First-principles data

[RPBE//rev-vdW-DF2] the reaction SiHCl3* → SiHCl2* + Cl* on Si-terminated C54-TiSi2(111) precovered with 3.9 (Cp) per nm², 1.82 nm² cell (remark: the layer has a lower arrangement that the search missed; the reactant is unbound in this method, so this means little): activation energy from the adsorbed reactant = 3.14 eV